First-principles data

Task: estimate the r2SCAN with semicore states result for a Zn atom (bonded to 4 O at 1.88 to 2.12 Å) in glassy InGaZnO4 (defect-free, quenched sample 7) (remark: such values missed their lab check; a learned potential made the glass).
Answer: zinc-67 quadrupolar coupling C_Q 31.3 MHz